Simulation summary

## amorphous InGaZnO4 cooled from the melt at 270 K/ps, Ga atom (bonded to 5 O; 2.47 Å from the defect) at interstitial H (charge -1; as a hydroxyl; nearest metals Ga at 2.5 Å, Ga at 2.6 Å, Zn at 2.6 Å, Ga at 2.8 Å and Zn at 2.9 Å)
r2SCAN meta-GGA results
remark: not checked against measurements; a learned potential made the glass; it may ionize in a larger cell; metals trap two of the electrons, and in HSE06 such forms are almost never as stable as charge +1; without the cell's charged background, about 0.2 eV higher per unit of positive charge; with the core hole its sign may differ
initial-state Ga 1s core-level binding energy shift relative to the Ga average in the defect-free film: 0.25 eV
initial-state ΔBE(Ga 1s) vs. the same atom without the defect: 0.33 eV

## amorphous InGaZnO_x (In/Ga/Zn molar ratio 1/2/1), Ga atom (bonded to 5 O; to 4 O without the defect; 2.86 Å from the defect) at an O vacancy (charge 0; the missing O was bonded to 1 In and 2 Ga; nearest metals In at 1.6 Å, Ga at 1.7 Å, Ga at 2.9 Å, In at 3.1 Å and Zn at 3.4 Å)
r2SCAN meta-GGA results
remark: not checked against measurements; a learned potential made the glass; includes a lasting rearrangement of the glass; with the core hole its sign may differ
initial-state Ga 1s core-level binding energy shift relative to the Ga average in the defect-free film: 0.45 eV
initial-state ΔBE(Ga 1s) vs. the same atom without the defect: 0.14 eV

## amorphous ternary oxide containing indium and gallium in a mole ratio of 1 to 5, Ga atom (with a share of the trapped electrons; neighbours O at 1.85, 1.98, 2.03 and 2.05 Å; nearest metal Ga at 2.55 Å; 2.21 Å from the defect) at an O vacancy holding one H (charge -1; as H on metal; the missing O was bonded to 3 Ga; nearest metals Ga at 2.1 Å, Ga at 2.2 Å, Ga at 2.3 Å, Ga at 3.1 Å and Ga at 3.7 Å)
r2SCAN meta-GGA results
remark: not checked against measurements; a learned potential made the glass; metals trap two of the electrons, and in HSE06 such forms are almost never as stable as charge +1; includes a lasting rearrangement of the glass; without the cell's charged background, about 0.2 eV higher per unit of positive charge; with the core hole its sign may differ
initial-state Ga 1s core-level binding energy shift relative to the Ga average in the defect-free film: -0.01 eV
initial-state ΔBE(Ga 1s) vs. the same atom without the defect: 0.05 eV

## amorphous ternary oxide containing gallium and zinc in a mole ratio of 2 to 1, Ga atom (bonded to 4 O; 3.77 Å from the defect) at interstitial H (charge -1; as H on metal; nearest metals Zn at 1.6 Å, Zn at 1.7 Å, Zn at 2.4 Å, Zn at 2.8 Å and Ga at 3.5 Å)
r2SCAN meta-GGA results
remark: not checked against measurements; a learned potential made the glass; usually not the lowest form at this charge; includes a lasting rearrangement of the glass; without the cell's charged background, about 0.2 eV higher per unit of positive charge; with the core hole its sign may differ
initial-state Ga 1s core-level binding energy shift relative to the Ga average in the defect-free film: -0.37 eV
initial-state ΔBE(Ga 1s) vs. the same atom without the defect: -0.04 eV